Calculated properties

| crystal | symmetry | case | method | remark | result |
|---|---|---|---|---|---|
| D03 Fe3Ga | - | - | r2SCAN+SOC | - | net spin moment 1.82 μB per atom |
| niobium cobalt silicide Nb2Co3Si | #194 | - | r²SCAN | - | E_form -0.38 eV/atom |
| magnesium hafnium carbide MgHf2C | #166 | - | r2SCAN+SOC | - | density of states within about 0.4 eV of the Fermi energy 0.422 states/eV per atom |
| ZnGa2Se2S2 | #111 | superlattice, 2/2 stacking | HSE06 | - | m_e* 0.19 m0 |
| W-Fe compound WFe3 | #63 | - | PBEsol | - | density of states within about 0.4 eV of the Fermi energy 0.929 states/eV per atom; degree of spin polarisation around E_F -14.66 %; maximum local spin moment 2.359 Bohr magnetons |
| PdPtNi2Ge2 | P21/m | 2 + 2 superlattice | r2SCAN-L | doubtful: it includes the strain energy of another functional's geometry | E_form -0.37 eV/atom |
| mercury strontium bismuth arsenide Hg4SrBiAs | #160 | superlattice, 1/1 stacking | PBEsol | - | E_form -0.22 eV/atom |
| Rb2AgAuC4 | P-4m2 | 2 + 2 superlattice | PET-OMAD-S (machine-learned potential) | - | volume 26.3 Å³ per atom |
| ZrTiMo2Mg2C2 | #156 | superlattice, 2/2 stacking | LDA | - | density of states within about 0.4 eV of the Fermi energy 0.708 states/eV per atom |
| barium strontium cadmium antimonide BaSrCd2Sb4 | #99 | superlattice, 1/1 stacking | PET-OMAD-S (machine-learned potential) | - | volume 29.6 Å³ per atom |
| V-Ru-Pt compound V2RuPt | #47 | superlattice, 1/1 stacking | vdW-DF-cx | doubtful: it includes the strain energy of another functional's geometry | E_form -0.36 eV/atom |
| BaSrMgZnN | #47 | superlattice, 1/1 stacking | PET-MAD-S 1.6 (machine-learned potential) | - | volume 25.9 Å³ per atom |
| Mg-Ta-Pd-Pt compound Mg4Ta2Pd3Pt3 | #51 | superlattice, 2/2 stacking | r2SCAN+SOC | - | theoretical band-gap energy 0.00 eV |
| Ag2AsPSe2 | Pmn21 | 2 + 2 superlattice | HSE06 | - | theoretical band-gap energy 0.00 eV |
| CsRbMg2Sb2 | P4mm | - | PET-OMAD-S (machine-learned potential) | - | elastic constant C44 8.26 GPa; Poisson's ratio from the Hill-averaged bulk and shear moduli 0.251; polycrystalline longitudinal elastic wave velocity v_l 2.920 km/s; transverse sound velocity v_t of the polycrystalline aggregate 1.684 km/s; Debye characteristic temperature from elastic data 171.4 K |
| FeNiAu2 | P4mm | - | v2-sregTM | - | net spin moment 0.89 μB per atom |
| Mn2N (dimanganese nitride) | #58 | - | HSE06 | - | net spin moment 1.85 μB per atom |
| Sc-Ag-Cu-Ga compound ScAgCuGa | #216 | - | r²SCAN | - | density of states within about 0.4 eV of the Fermi energy 0.342 states/eV per atom |
| Y-Zn-Al compound Y2ZnAl | #123 | - | mBEEF | doubtful: it includes the strain energy of another functional's geometry | E_form -0.44 eV/atom |
| Cu3AsSe2S2 | #35 | superlattice, 1/1 stacking | PBEsol | - | E_form -0.17 eV/atom |
| Nb-V-Pt compound Nb2V2Pt | #13 | superlattice, 2/2 stacking | OFR2 | doubtful: it includes the strain energy of another functional's geometry | E_form -0.20 eV/atom |
| Ir-Al compound IrAl5 | #123 | - | r²SCAN | - | E_form -0.34 eV/atom |
| Hf-Zr-Mn-Fe compound Hf2Zr2MnFe3 | #123 | superlattice, 4/4 stacking | PBEsol | - | degree of spin polarisation around E_F -4.22 % |
| In2O (indium suboxide) | - | 2D sheet, bilayer, one layer rotated by 180°, In over deeper-lying In | r2SCAN+D3(BJ) | - | unit-cell parameter a 3.175 Å; mean nearest-neighbor separation 2.410 Å; thickness between the outermost atoms 9.965 Å; centre-to-centre interlayer spacing 6.826 Å |